Simulation summary

formula & symmetry & case & theory & result & observed \\
\hline
NaKFrSb & P-3m1, No. 164 & - & PET-MAD-S 1.6 (machine-learned potential) & single-crystal elastic constant C44 7.67 GPa; νH 0.166; longitudinal sound velocity vl (polycrystalline) 2.470 km/s; isotropic aggregate VS 1.563 km/s; elastic-constant Debye temperature TD 145.1 K & - \\
VY3O6 & R3, No. 146 & - & DFT-HSE06 & total magnetic moment per atom 0.20 μB per atom & - \\
Na3Ba3As2Bi & P-62m, No. 189 & at 4.5 gigapascals & MACE-MPA-0+D3(BJ) (machine-learned potential) & volume 27.7 A^3/atom & - \\
Zn5Be2Se2Te5 & R3m, No. 160 & - & DFT-r2SCAN & formation energy per atom -0.58 eV atom⁻¹ & - \\
Pt3Co & Cmmm, No. 65 & - & PET-OMat-S (machine-learned potential) & formation energy per atom -0.05 eV atom⁻¹ & - \\
HfBa2STe2Se & Immm, No. 71 & under biaxial strain of +1.6% in the (010) plane, other dimensions fixed & DFT-PBEsol & strain-induced change in total energy 5.237 meV per atom; half-trace of the in-plane stress tensor (compression negative) 1.752 GPa & - \\
Cu3SrGe4O12 & Im-3, No. 204 & - & DFT-HSE06 & theoretical band-gap energy 3.77 eV & - \\
CuPdV3 & I4mm, No. 107 & under biaxial strain of +3% in the (001) plane, other dimensions fixed & PET-OMat-S (machine-learned potential) & strain-induced change in total energy 27.53 meV per atom; half-trace of the in-plane stress tensor (compression negative) 10.26 GPa & - \\
Sr3BaS4 & P4/mmm, No. 123 & - & DFT-PBEsol & softest optical mode frequency at q = 0 (negative if unstable) 52.51 cm⁻¹ & - \\
Rh6TiHf & P4/mmm, No. 123 & - & DFT-HSE06 & theoretical band-gap energy 0.00 eV & - \\
A15 triniobium tin & Pm-3n, No. 223 & uniaxial strain ∥ [001]: +2.4% & DFT-r2SCAN & ρ 8.789 g/cc; avg. NN distance rNN 2.688 angstrom; shortest Sn nearest-neighbour distance 2.959 angstrom; maximum first-shell bond length around tin 2.998 angstrom; mean strain normal to the load axis -0.866 % & unstrained Nb3Sn (Cr3Si type, Pm-3n): density = 8.95 g/cm³ \\
Al2Mo2Ti & P4/mbm, No. 127 & biaxially strained by -1.2% in the (110) plane & DFT-r2SCAN & electronic DOS in a window of about ±0.2 eV centered on the Fermi energy 0.323 states/eV per atom; strain-induced change in total energy 5.314 meV per atom; half-trace of the in-plane stress tensor (compression negative) -4.667 GPa & - \\